With rev-vdW-DF2, we obtain for the band of the antisymmetric Mo-F stretch of F bonded to Mo and Ru (mixed with the Ru-F stretch of F bonded to Mo and Ru; skeletal bend at Mo bonded to five F and three Ru; the lower in wavenumber of 2 such; one mode per cell) at the reacting site after the step MoF6 → MoF5* + F* on Ru(0001) (clean) (simulation cell of 1.0 nm²) (remark: such values missed their lab check in r2SCAN+rVV10; the product may have lower forms) a harmonic wavenumber of 324 cm-1. With r²SCAN, we obtain for a complex of Mg replacing Ga and an interstitial F atom in wurtzite gallium nitride in #186 (charge 0, Cs symmetry, local vibrational mode: the 6th highest of 6, in a phonon gap) (remark: its lab check passed, but had no case like this) a harmonic wavenumber of 379 cm-1 and a harmonic wavenumber (²⁶Mg in place of ²⁴Mg at the defect's Mg) of 373 cm-1. With r²SCAN+rVV10, we obtain for the band of the symmetric stretch of H bonded to Mo and Si (mixed with the antisymmetric stretch of H bonded to Mo and Si; one mode per cell) at the reacting site after the step SiH3* → SiH2* + H* (earlier: SiH4 dissociates at its bond to H) on Mo(110) (clean) (simulation cell of 1.1 nm²) (remark: such values missed their lab check in r2SCAN+rVV10; the product may have lower forms) a harmonic wavenumber of 1568 cm-1 and a harmonic wavenumber with D in place of H of 1114 cm-1. Calculations on the band of the Ge-O stretch of OH bonded to Ge (2 modes per cell) at the reacting site after the step O-H* + Hf(NEtMe)4 → O-Hf(NEtMe)3* + HNEtMe on Ge(100)-(2×1) with coadsorbed OH and H (one pair per dimer, all OH along one edge of the dimer row) (simulation cell of 1.3 nm²) with r²SCAN+rVV10 (remark: the product may have lower forms) yield a harmonic wavenumber (intensity-weighted mean) of 663 cm-1 and a harmonic wavenumber with D in place of H of 653 cm-1. Calculations on the band of the wag of CH2 bonded to two C (mixed with the bend of CH bonded to two C and Ir; C-C stretch of CH2 bonded to two C; the higher in wavenumber of 2 such; one mode per cell) at the reacting site after the step O-H* + Ir(MeCp)(chd) → O-Ir(chd)* + MeCpH (chd = 1,3-cyclohexadiene) on low-cristobalite SiO2(101) (single-silanol coverage: 4.9 nm⁻²) (simulation cell of 1.6 nm²) with rev-vdW-DF2 (remark: such values missed their lab check in r2SCAN+rVV10; the product may have lower forms) yield a harmonic wavenumber of 1316 cm-1. With r²SCAN, we obtain for a complex of F replacing O and an interstitial H atom in rhombohedral lanthanum aluminate (charge 0, C1 symmetry, local vibrational mode: the highest of 3) a harmonic wavenumber of 1460 cm-1, a harmonic wavenumber (80-site cell, one k-point) of 1499 cm-1 and a harmonic wavenumber (D in place of the defect's H) of 1045 cm-1. With GGA-PBEsol, we obtain for the band of the antisymmetric Si-C stretch of C bonded to four Si (mixed with the rock of SiH3 bonded to C; the higher in wavenumber of 2 such; 2 modes per cell) at the reacting site after the step Si2H6(g) → SiH3* + SiH3* (at the two atoms of one dimer (bare Si and bare C)) on Si(001)-(2×1) slab with the remaining surface sites passivated by hydrogen (simulation cell of 2.4 nm²) (remark: the product may have lower forms) a harmonic wavenumber (intensity-weighted mean) of 691 cm-1. With rev-vdW-DF2, we obtain for the band of the antisymmetric deformation of SiH3 bonded to O (the lower in wavenumber of 2 such; one mode per cell) at the reacting site after the step O-H* + SiH3(NiPr2) → O-SiH3* + HNiPr2 on amorphous InGaZnO4 with 6.9 OH per nm² (1.2 nm² cell) (remark: such values missed their lab check in r2SCAN+rVV10; one small patch, and a learned potential made the glass; the product may have lower forms) a harmonic wavenumber of 908 cm-1. Calculations on Be replacing Si in 4H-silicon carbide (4H polytype, charge -1, Cs symmetry, local vibrational mode: the highest of 3, in a phonon gap) with HSE06 at r²SCAN's lattice (remark: its lab check passed, but had no case like this) yield a harmonic wavenumber of 728 cm-1. Calculations on O on P's site in zinc-blende GaP in F-43m (charge +1, C3v symmetry, local vibrational mode: the highest of 2 found about its light atoms, 2-fold degenerate) with r²SCAN (remark: may lie within the host's longitudinal optical band) yield a harmonic wavenumber of 414 cm-1 and a harmonic wavenumber (64-site cell, one k-point) of 411 cm-1. With PBEsol at r²SCAN's lattice, we obtain for a complex of C replacing N and Si replacing Al in 2H-aluminum nitride (charge 0, Cs symmetry, local vibrational mode: the only one, shared by the defect's Si and C) a harmonic wavenumber of 938 cm-1. Calculations on the band of the O-H stretch of hydrogen-bonded OH bonded to Si (one mode per cell) at the reacting site after the step O-H* + HfCl4 → O-HfCl3* + HCl on (0001) surface of β-Si3N4 bearing 6.0 OH and 6.0 NH per square nanometer (simulation cell of 1.5 nm²) with rev-vdW-DF2 (remark: such values missed their lab check in r2SCAN+rVV10; the product may have lower forms) yield a harmonic wavenumber of 3508 cm-1. With r²SCAN+rVV10, we obtain for the band of the Mo-O stretch of O bonded to Al and Mo (one mode per cell) at the reacting site before the step O-MoCl4* + H2O → O-MoCl3(OH)* + HCl (earlier: MoCl5 binds at O-H and loses Cl as HCl) on hydroxylated α-Al2O3(0001), with 15.3 bridging OH per nm² (1.4 nm² cell) (remark: such values missed their lab check in r2SCAN+rVV10) a harmonic wavenumber of 924 cm-1 and a harmonic wavenumber with D in place of H of 923 cm-1. Calculations on a complex of an interstitial H atom and an interstitial H atom in bixbyite yttrium oxide (charge 0, C1 symmetry, local vibrational mode: the 2nd highest of 6) with RPBE at r²SCAN's lattice (remark: the structure may be metastable in r2SCAN) yield a harmonic wavenumber of 1208 cm-1.